Simulation summary

1. MnRbCl2Br [I4/mcm, no. 140], neutral Rb monovacancy, simulation box of 40 atoms: r2SCAN meta-GGA (remark: doubtful: the moment doesn't fit the electron count, so bands are partly filled on this k-mesh) total spin moment ms of the cell 0.746 μB, largest single-site spin moment (m_max) 4.498 μB
2. ordered InTe0.25Se0.375S0.375 [Pm, no. 6], Ge dopant on an In site (site 3 of 8), 1 of 16 replaced: rVV10 (remark: doubtful: the moment doesn't fit the electron count, so bands are partly filled on this k-mesh) total spin moment ms of the cell 0.623 μB, largest single-site spin moment (m_max) 0.067 μB